Computed values

According to rVV10, Ag2HfBr5Cl [No. 8] (remark: doubtful) has an electron effective mass m* of 0.61 m_e.
According to HSE06, Ca2BrF3 [Pn-3m] has an electron effective mass m* of 0.52 m_e.
At the MGGAC level, ZnWN2 [No. 194] shows an electron effective mass m* of 0.48 m_e.
According to r2SCAN, Li2AcAlTeSe2S [No. 1] (remark: doubtful) has an electron effective mass m* of 0.72 m_e.
According to WC, Al7NP3As3 [No. 160] (remark: doubtful: the gap is so narrow that the bands may be inverted) has an electron effective mass m* of 0.17 m_e.
At the LMBJ level, K5AgO2Po [No. 123] shows an electron effective mass m* of 0.65 m_e.
According to TM, Rb2PdH2 [I4/mmm] has an electron effective mass m* of 0.33 m_e.
At the TASK level, Hf2TiS5Se [No. 8] (remark: doubtful) shows an electron effective mass m* of 0.75 m_e.
According to PBEsol, LaScCu2O2Te2 [No. 99] has an electron effective mass m* of 0.89 m_e.
According to r2SCAN, CdHgMg5S7 [No. 160] has an electron effective mass m* of 0.27 m_e.
At the TASK level, Cd2ZnS2Te [P3m1] shows an electron effective mass m* of 0.19 m_e.
At the r2SCAN level, Sn3MgSe2Te2 [No. 160] (remark: doubtful: the gap is so narrow that the bands may be inverted) shows an electron effective mass m* of 0.24 m_e.
At the r2SCAN level, HfGeO4 (hafnium germanate) [No. 18] shows an electron effective mass m* of 0.45 m_e.
According to PBEsol, Pb2Nb2O7 [C2/m] has an electron effective mass m* of 0.64 m_e.
At the r2SCAN level, Hf2Ni2AlSb [I-42d] shows an electron effective mass m* of 0.57 m_e.
At the r2SCAN level, ordered Cs1.5Rb0.5S [No. 115] shows an electron effective mass m* of 0.36 m_e.